Relaxed structures from a DFT study of these cases:
- the etch step (*Si)2(*SiH)SiCl + Cl(g) → (*Si)(*SiH)SiCl2 + *Si• (Cl• breaking the Si-Si back bond) on Si(100)-(2×1), with one H on each dimer atom
- the etch step Cl(g) → Cl (on its neighbour Si), with the surface's Si-Si parted (the first reaction of Cl• near the Si-Si back bond of (*Si)2(*SiH)SiCl) on Si(100)-(2×1), with one H on each dimer atom

They can include metastable forms and reference structures, such as a clean host or a free molecule. Learned potentials proposed many of the starting structures, and made any amorphous part.

A slab (Cl2H23Si56), relaxed in r2SCAN+rVV10 with the first 32 atoms held:
81
Lattice="10.8715 0 0 0 10.8715 0 0 0 25" pbc="T T F"
H 0.806 0.806 6.005
H 6.239 0.804 6
H 1.912 1.912 6.005
H 7.35 1.914 6
H 3.524 3.524 6.005
H 8.957 3.522 6
H 4.63 4.63 6.005
H 10.068 4.632 6
H 0.804 6.239 6
H 6.242 6.242 6.005
H 7.348 7.348 6.005
H 1.914 7.35 6
H 3.522 8.957 6
H 8.959 8.959 6.005
H 4.632 10.068 6
H 10.066 10.066 6.005
Si 0 0 6.928
Si 5.436 0 6.928
Si 2.718 2.718 6.928
Si 8.154 2.718 6.928
Si 0 5.436 6.928
Si 5.436 5.436 6.928
Si 2.718 8.154 6.928
Si 8.154 8.154 6.928
Si 4.077 1.359 8.287
Si 9.513 1.359 8.287
Si 1.359 4.077 8.287
Si 6.795 4.077 8.287
Si 4.077 6.795 8.287
Si 9.513 6.795 8.287
Si 1.359 9.513 8.287
Si 6.795 9.513 8.287
Si 8.123 0.038 9.648
Si 10.842 2.739 9.639
Si 8.174 5.41 9.645
Si 2.712 5.451 9.645
Si 0.02 8.131 9.644
Si 5.409 8.171 9.64
Si 2.741 10.844 9.642
Si 5.462 2.7 9.65
Si 1.349 1.352 10.905
Si 4.099 4.085 10.942
Si 6.78 6.782 10.916
Si 9.506 9.516 10.911
Si 6.801 1.384 11.106
Si 9.509 4.072 11.083
Si 1.373 6.797 11.066
Si 4.078 9.506 11.08
Si 2.713 2.709 12.209
Si 8.135 8.142 12.216
Si 10.863 10.868 12.233
Si 5.457 5.44 12.293
Si 8.162 2.746 12.537
Si 0.011 5.43 12.457
Si 2.713 8.149 12.488
Si 5.441 10.865 12.473
Si 9.47 6.89 13.63
Si 9.595 1.275 13.74
Si 3.986 1.416 13.684
Si 1.428 3.986 13.701
Si 6.876 9.432 13.716
Si 1.271 9.58 13.718
Si 6.745 4.195 13.829
Si 4.143 6.731 13.755
Si 2.212 0.5 14.942
Si 4.9 3.174 14.943
Si 3.209 4.904 14.931
Si 10.347 8.627 14.938
Si 8.665 10.347 14.948
Si 0.517 2.205 14.952
Si 5.868 7.749 15.007
Si 7.249 5.859 15.5
H 8.597 6.014 16.099
H 2.613 0.12 16.328
H 0.143 2.6 16.34
H 5.198 2.697 16.318
H 10.742 8.227 16.319
H 5.369 8.282 16.307
H 8.277 10.714 16.341
Cl 2.549 5.429 16.829
Cl 6.219 5.214 17.24

A slab (Cl2H23Si56, net moment 1 μB), relaxed in r2SCAN+rVV10 with the first 32 atoms held:
81
Lattice="10.8715 0 0 0 10.8715 0 0 0 25" pbc="T T F"
H 0.806 0.806 6.005
H 6.239 0.804 6
H 1.912 1.912 6.005
H 7.35 1.914 6
H 3.524 3.524 6.005
H 8.957 3.522 6
H 4.63 4.63 6.005
H 10.068 4.632 6
H 0.804 6.239 6
H 6.242 6.242 6.005
H 7.348 7.348 6.005
H 1.914 7.35 6
H 3.522 8.957 6
H 8.959 8.959 6.005
H 4.632 10.068 6
H 10.066 10.066 6.005
Si 0 0 6.928
Si 5.436 0 6.928
Si 2.718 2.718 6.928
Si 8.154 2.718 6.928
Si 0 5.436 6.928
Si 5.436 5.436 6.928
Si 2.718 8.154 6.928
Si 8.154 8.154 6.928
Si 4.077 1.359 8.287
Si 9.513 1.359 8.287
Si 1.359 4.077 8.287
Si 6.795 4.077 8.287
Si 4.077 6.795 8.287
Si 9.513 6.795 8.287
Si 1.359 9.513 8.287
Si 6.795 9.513 8.287
Si 8.125 0.037 9.65
Si 10.841 2.74 9.64
Si 8.173 5.41 9.643
Si 2.714 5.451 9.64
Si 0.019 8.133 9.641
Si 5.41 8.172 9.641
Si 2.741 10.846 9.641
Si 5.462 2.698 9.65
Si 1.347 1.352 10.905
Si 4.094 4.081 10.938
Si 6.777 6.777 10.918
Si 9.503 9.514 10.915
Si 6.8 1.382 11.109
Si 9.503 4.071 11.084
Si 1.377 6.797 11.056
Si 4.079 9.509 11.079
Si 2.713 2.705 12.209
Si 8.125 8.143 12.217
Si 10.862 10.87 12.233
Si 5.447 5.436 12.288
Si 0.031 5.419 12.437
Si 8.157 2.747 12.541
Si 2.707 8.156 12.477
Si 5.442 10.863 12.478
Si 9.536 6.927 13.592
Si 9.591 1.275 13.74
Si 3.984 1.414 13.689
Si 1.427 3.979 13.701
Si 4.127 6.731 13.74
Si 6.872 9.424 13.726
Si 1.281 9.592 13.721
Si 6.716 4.179 13.831
Si 2.216 0.503 14.941
Si 4.888 3.172 14.941
Si 3.203 4.907 14.923
Si 10.372 8.647 14.939
Si 8.666 10.344 14.948
Si 0.513 2.203 14.951
Si 5.84 7.74 15.003
Si 7.195 5.832 15.504
H 8.606 6.042 15.92
H 2.613 0.124 16.328
H 0.142 2.6 16.34
H 5.187 2.72 16.325
H 10.745 8.218 16.317
H 5.343 8.266 16.307
H 8.283 10.708 16.344
Cl 2.57 5.437 16.831
Cl 6.32 5.201 17.304

A slab (Cl2H23Si56, net moment 1 μB), relaxed in r2SCAN+rVV10 with the first 32 atoms held:
81
Lattice="10.8715 0 0 0 10.8715 0 0 0 25" pbc="T T F"
H 0.806 0.806 6.005
H 6.239 0.804 6
H 1.912 1.912 6.005
H 7.35 1.914 6
H 3.524 3.524 6.005
H 8.957 3.522 6
H 4.63 4.63 6.005
H 10.068 4.632 6
H 0.804 6.239 6
H 6.242 6.242 6.005
H 7.348 7.348 6.005
H 1.914 7.35 6
H 3.522 8.957 6
H 8.959 8.959 6.005
H 4.632 10.068 6
H 10.066 10.066 6.005
Si 0 0 6.928
Si 5.436 0 6.928
Si 2.718 2.718 6.928
Si 8.154 2.718 6.928
Si 0 5.436 6.928
Si 5.436 5.436 6.928
Si 2.718 8.154 6.928
Si 8.154 8.154 6.928
Si 4.077 1.359 8.287
Si 9.513 1.359 8.287
Si 1.359 4.077 8.287
Si 6.795 4.077 8.287
Si 4.077 6.795 8.287
Si 9.513 6.795 8.287
Si 1.359 9.513 8.287
Si 6.795 9.513 8.287
Si 8.129 0.021 9.637
Si 5.464 2.697 9.647
Si 10.85 2.743 9.637
Si 8.17 5.411 9.649
Si 2.694 5.464 9.641
Si 0.036 8.128 9.645
Si 5.407 8.178 9.641
Si 2.744 10.836 9.647
Si 1.357 1.354 10.903
Si 4.063 4.083 10.924
Si 6.782 6.81 10.931
Si 9.518 9.513 10.903
Si 6.791 1.349 11.082
Si 9.519 4.081 11.078
Si 1.383 6.799 11.096
Si 4.075 9.491 11.099
Si 10.862 0.009 12.216
Si 2.722 2.698 12.222
Si 5.468 5.395 12.227
Si 8.173 8.153 12.224
Si 8.161 2.711 12.46
Si 0.016 5.443 12.47
Si 2.726 8.147 12.536
Si 5.434 10.851 12.481
Si 9.586 1.289 13.711
Si 3.997 1.41 13.716
Si 1.438 3.992 13.692
Si 6.741 4.138 13.719
Si 9.466 6.878 13.711
Si 6.885 9.425 13.706
Si 1.262 9.617 13.72
Si 3.864 7.026 14.372
Si 2.186 0.531 14.947
Si 0.494 2.232 14.928
Si 4.972 3.176 14.917
Si 7.706 5.908 14.922
Si 10.355 8.683 14.944
Si 8.651 10.376 14.927
Si 3.228 4.811 14.991
Si 6.063 7.636 15.003
Cl 2.917 8.057 15.997
H 2.55 0.189 16.349
H 0.101 2.628 16.31
H 5.34 2.814 16.316
H 8.093 5.513 16.308
H 10.704 8.31 16.342
H 8.256 10.757 16.315
H 5.939 8.068 16.425
Cl 2.617 4.824 16.985

A slab (Cl2H23Si56), relaxed in r2SCAN+rVV10 with the first 32 atoms held:
81
Lattice="10.8715 0 0 0 10.8715 0 0 0 25" pbc="T T F"
H 0.806 0.806 6.005
H 6.239 0.804 6
H 1.912 1.912 6.005
H 7.35 1.914 6
H 3.524 3.524 6.005
H 8.957 3.522 6
H 4.63 4.63 6.005
H 10.068 4.632 6
H 0.804 6.239 6
H 6.242 6.242 6.005
H 7.348 7.348 6.005
H 1.914 7.35 6
H 3.522 8.957 6
H 8.959 8.959 6.005
H 4.632 10.068 6
H 10.066 10.066 6.005
Si 0 0 6.928
Si 5.436 0 6.928
Si 2.718 2.718 6.928
Si 8.154 2.718 6.928
Si 0 5.436 6.928
Si 5.436 5.436 6.928
Si 2.718 8.154 6.928
Si 8.154 8.154 6.928
Si 4.077 1.359 8.287
Si 9.513 1.359 8.287
Si 1.359 4.077 8.287
Si 6.795 4.077 8.287
Si 4.077 6.795 8.287
Si 9.513 6.795 8.287
Si 1.359 9.513 8.287
Si 6.795 9.513 8.287
Si 5.457 2.694 9.638
Si 8.173 5.417 9.64
Si 2.69 5.47 9.641
Si 0.018 8.138 9.637
Si 5.403 8.181 9.641
Si 2.737 10.851 9.637
Si 8.135 0.029 9.653
Si 10.843 2.736 9.651
Si 1.359 1.335 10.945
Si 4.075 4.084 10.906
Si 6.783 6.797 10.916
Si 9.535 9.512 10.949
Si 6.784 1.354 11.087
Si 9.516 4.088 11.082
Si 1.356 6.82 11.08
Si 4.058 9.514 11.081
Si 2.71 2.739 12.22
Si 5.425 5.435 12.231
Si 8.131 8.165 12.229
Si 0.023 10.851 12.285
Si 8.156 2.719 12.459
Si 10.865 5.475 12.472
Si 2.697 8.177 12.496
Si 5.406 10.868 12.481
Si 9.589 1.285 13.722
Si 3.979 1.449 13.706
Si 1.421 4.037 13.695
Si 6.731 4.154 13.71
Si 4.149 6.725 13.749
Si 9.423 6.898 13.713
Si 6.837 9.438 13.719
Si 1.481 9.417 14.208
Si 0.459 2.296 14.934
Si 4.95 3.206 14.915
Si 3.241 4.891 14.928
Si 7.659 5.94 14.932
Si 8.596 10.403 14.937
Si 2.185 0.657 15.014
Si 5.954 7.632 14.957
Si 10.251 8.682 15.012
Cl 2.582 8.412 15.847
H 0.055 2.708 16.308
H 5.303 2.836 16.316
H 8.053 5.55 16.317
H 8.197 10.805 16.317
H 2.619 0.495 16.43
H 5.613 7.998 16.358
H 10.425 8.242 16.426
Cl 2.733 5.192 16.918

A slab (Cl2H23Si56, net moment 1 μB), relaxed in r2SCAN+rVV10 with the first 32 atoms held:
81
Lattice="10.8715 0 0 0 10.8715 0 0 0 25" pbc="T T F"
H 0.806 0.806 6.005
H 6.239 0.804 6
H 1.912 1.912 6.005
H 7.35 1.914 6
H 3.524 3.524 6.005
H 8.957 3.522 6
H 4.63 4.63 6.005
H 10.068 4.632 6
H 0.804 6.239 6
H 6.242 6.242 6.005
H 7.348 7.348 6.005
H 1.914 7.35 6
H 3.522 8.957 6
H 8.959 8.959 6.005
H 4.632 10.068 6
H 10.066 10.066 6.005
Si 0 0 6.928
Si 5.436 0 6.928
Si 2.718 2.718 6.928
Si 8.154 2.718 6.928
Si 0 5.436 6.928
Si 5.436 5.436 6.928
Si 2.718 8.154 6.928
Si 8.154 8.154 6.928
Si 4.077 1.359 8.287
Si 9.513 1.359 8.287
Si 1.359 4.077 8.287
Si 6.795 4.077 8.287
Si 4.077 6.795 8.287
Si 9.513 6.795 8.287
Si 1.359 9.513 8.287
Si 6.795 9.513 8.287
Si 8.135 0.026 9.648
Si 5.459 2.693 9.638
Si 10.846 2.737 9.647
Si 8.173 5.416 9.64
Si 2.692 5.472 9.645
Si 0.027 8.131 9.64
Si 5.402 8.178 9.645
Si 2.743 10.843 9.64
Si 1.373 1.348 10.925
Si 4.08 4.084 10.903
Si 6.782 6.791 10.913
Si 9.521 9.497 10.929
Si 6.787 1.354 11.082
Si 9.517 4.085 11.077
Si 1.363 6.82 11.092
Si 4.058 9.507 11.092
Si 10.838 0.034 12.227
Si 2.722 2.735 12.216
Si 5.433 5.426 12.236
Si 8.134 8.153 12.226
Si 8.156 2.72 12.459
Si 0.001 5.462 12.469
Si 2.71 8.165 12.529
Si 5.419 10.861 12.476
Si 9.576 1.297 13.724
Si 3.993 1.441 13.696
Si 1.431 4.026 13.695
Si 6.738 4.147 13.709
Si 4.165 6.708 13.748
Si 9.431 6.885 13.706
Si 6.847 9.429 13.717
Si 1.571 9.327 14.329
Si 0.47 2.276 14.922
Si 4.963 3.192 14.911
Si 3.253 4.875 14.927
Si 7.669 5.931 14.93
Si 8.614 10.395 14.925
Si 2.199 0.638 14.993
Si 5.966 7.623 14.956
Si 10.267 8.67 14.996
Cl 2.599 8.379 15.97
H 0.079 2.673 16.305
H 5.311 2.82 16.313
H 8.065 5.544 16.316
H 8.228 10.786 16.313
H 2.628 0.498 16.414
H 5.629 7.992 16.358
H 10.415 8.237 16.416
Cl 2.744 5.152 16.922

A slab (Cl2H23Si56, net moment 1 μB), relaxed in r2SCAN+rVV10 with the first 32 atoms held:
81
Lattice="10.8715 0 0 0 10.8715 0 0 0 25" pbc="T T F"
H 0.806 0.806 6.006
H 6.239 0.804 6
H 1.912 1.912 6.006
H 7.35 1.914 6
H 3.524 3.524 6.006
H 8.957 3.522 6
H 4.63 4.63 6.006
H 10.068 4.632 6
H 0.804 6.239 6
H 6.242 6.242 6.006
H 7.348 7.348 6.006
H 1.914 7.35 6
H 3.522 8.957 6
H 8.959 8.959 6.006
H 4.632 10.068 6
H 10.066 10.066 6.006
Si 0 0 6.928
Si 5.436 0 6.928
Si 2.718 2.718 6.928
Si 8.154 2.718 6.928
Si 0 5.436 6.928
Si 5.436 5.436 6.928
Si 2.718 8.154 6.928
Si 8.154 8.154 6.928
Si 4.077 1.359 8.287
Si 9.513 1.359 8.287
Si 1.359 4.077 8.287
Si 6.795 4.077 8.287
Si 4.077 6.795 8.287
Si 9.513 6.795 8.287
Si 1.359 9.513 8.287
Si 6.795 9.513 8.287
Si 8.127 0.024 9.643
Si 5.452 2.692 9.639
Si 8.188 5.408 9.646
Si 2.692 5.458 9.643
Si 0.025 8.122 9.638
Si 5.411 8.181 9.644
Si 2.735 10.863 9.646
Si 10.856 2.741 9.65
Si 1.366 1.372 10.943
Si 4.06 4.061 10.914
Si 6.799 6.795 10.907
Si 9.512 9.503 10.9
Si 6.782 1.36 11.079
Si 9.533 4.081 11.098
Si 1.359 6.791 11.086
Si 4.077 9.53 11.079
Si 5.436 5.408 12.201
Si 8.157 8.15 12.226
Si 10.87 10.852 12.213
Si 2.724 2.731 12.288
Si 5.427 0.011 12.5
Si 8.149 2.717 12.463
Si 0.019 5.445 12.523
Si 2.707 8.17 12.467
Si 4.204 6.765 13.62
Si 9.555 1.248 13.673
Si 6.734 4.171 13.701
Si 9.44 6.885 13.734
Si 6.868 9.43 13.712
Si 1.28 9.592 13.726
Si 4.002 1.445 13.783
Si 1.418 3.98 13.8
Si 0.424 2.158 14.93
Si 7.649 5.953 14.938
Si 5.939 7.641 14.93
Si 8.648 10.359 14.935
Si 2.179 0.504 14.969
Si 5.041 3.204 14.997
Si 10.363 8.672 14.953
Si 3.054 4.492 15.463
H 10.809 2.51 16.29
H 5.559 2.752 16.32
H 8.008 5.554 16.33
H 5.538 8.036 16.309
H 10.733 8.298 16.348
H 8.269 10.767 16.319
H 2.526 0.092 16.358
Cl 2.808 6.364 16.382
Cl 2.584 3.307 17.156

A slab (Cl2H23Si56, net moment 1 μB), relaxed in r2SCAN+rVV10 with the first 32 atoms held:
81
Lattice="10.8715 0 0 0 10.8715 0 0 0 25" pbc="T T F"
H 0.806 0.806 6.005
H 6.239 0.804 6
H 1.912 1.912 6.005
H 7.35 1.914 6
H 3.524 3.524 6.005
H 8.957 3.522 6
H 4.63 4.63 6.005
H 10.068 4.632 6
H 0.804 6.239 6
H 6.242 6.242 6.005
H 7.348 7.348 6.005
H 1.914 7.35 6
H 3.522 8.957 6
H 8.959 8.959 6.005
H 4.632 10.068 6
H 10.066 10.066 6.005
Si 0 0 6.928
Si 5.436 0 6.928
Si 2.718 2.718 6.928
Si 8.154 2.718 6.928
Si 0 5.436 6.928
Si 5.436 5.436 6.928
Si 2.718 8.154 6.928
Si 8.154 8.154 6.928
Si 4.077 1.359 8.287
Si 9.513 1.359 8.287
Si 1.359 4.077 8.287
Si 6.795 4.077 8.287
Si 4.077 6.795 8.287
Si 9.513 6.795 8.287
Si 1.359 9.513 8.287
Si 6.795 9.513 8.287
Si 8.13 0.027 9.642
Si 5.462 2.702 9.639
Si 10.845 2.743 9.645
Si 8.163 5.418 9.645
Si 2.696 5.462 9.643
Si 0.032 8.129 9.638
Si 2.745 10.837 9.645
Si 5.413 8.169 9.65
Si 1.36 1.355 10.907
Si 4.092 4.094 10.914
Si 6.782 6.787 10.942
Si 9.523 9.514 10.9
Si 6.794 1.372 11.079
Si 9.496 4.078 11.079
Si 1.363 6.795 11.086
Si 4.073 9.493 11.097
Si 2.743 2.719 12.202
Si 8.174 8.156 12.213
Si 0.004 10.87 12.226
Si 5.422 5.43 12.287
Si 5.436 0.005 12.462
Si 8.144 2.728 12.5
Si 10.857 5.446 12.469
Si 2.709 8.135 12.523
Si 1.393 3.953 13.623
Si 9.597 1.288 13.712
Si 3.983 1.421 13.701
Si 9.434 6.874 13.725
Si 6.906 9.471 13.671
Si 1.269 9.587 13.733
Si 6.709 4.154 13.782
Si 4.173 6.736 13.8
Si 2.201 0.506 14.939
Si 0.514 2.217 14.93
Si 5.995 7.731 14.929
Si 8.667 10.379 14.933
Si 4.95 3.114 14.997
Si 7.65 5.977 14.969
Si 10.353 8.664 14.952
Si 3.655 5.099 15.46
H 2.6 0.144 16.33
H 0.117 2.614 16.31
H 5.403 2.597 16.319
H 5.644 8.218 16.289
H 10.726 8.294 16.348
H 8.257 10.756 16.318
Cl 1.789 5.348 16.389
H 8.061 5.629 16.358
Cl 4.845 5.57 17.151
